DFT results

compound & symmetry & functional & E$_{form}$ [eV atom⁻¹] \\
\hline
cubic AlNbTi$_2$ & Fm$\bar{3}$m, cubic & r²SCAN & -0.25 \\